First-principles data

With vdW-DF-C09, we obtain for ordered Cd0.5Zn0.5Se (R3m) a volume of 26.0 Å³ per atom.
Calculations on ordered AlSe0.5S0.5 (Pmn2_1) (uniaxial [100] strain of +1.6%) with r2SCAN yield a calculated band gap of 2.02 eV.
With PBE, we obtain for MnZn2Te3 (Imm2) (remark: not the ground state) a largest spin moment on one atom of 4.233 μB and a hole mass (harmonic mean over directions) of 0.187 m_e.
Calculations on ditungsten nitride (I4_1/amd) with PBEsol yield a formation energy of -0.22 eV per atom. In the lab, W2N (Fm-3m) shows a formation enthalpy of -17 kcal/mol, or -0.246 eV/atom (298 K).
Calculations on Hg5Se2Te3 (R3m) (+2% biaxial strain in the (001) plane) with PBE (remark: without LO-TO splitting) yield a highest zone-center phonon frequency of 147 cm⁻¹.
With r2SCAN, we obtain for PbHgS2 (R-3m) a calculated smallest direct gap of 1.123 eV.
With PBEsol, we obtain for ordered Sn0.75Si0.25O2 (P2) (+3% strain along [100], no Poisson relaxation) a mean electron effective mass of 0.19 electron masses.
With MACE-MPA-0 (machine-learned potential), we obtain for FeCoNi2 (Pmm2) (+2.4% biaxial strain in the (100) plane, other dimensions held) an energy relative to the unstrained cell of 15.73 meV/atom and a mean in-plane stress, positive in tension of 8.865 GPa.
Calculations on 3C-silicon carbide (F-43m) with GFN1-xTB (tight binding) yield a mean electron effective mass of 0.43 electron masses. In experiments on it, the electron mass is 0.345 m_e (cubic, average mass at X valley).
With r2SCAN, we obtain for L10 iron platinum ((001) in-plane biaxial strain of -1.6%) a calculated band gap of 0.00 eV.
With PBE, we obtain for Cr3Ga2C (P4_132) a largest spin moment on one atom of 1.160 μB.
Calculations on Ga3Al (I4/mmm) (at 16 GPa) with PET-OMat-S (machine-learned potential) yield a volume of 15.0 Å³ per atom.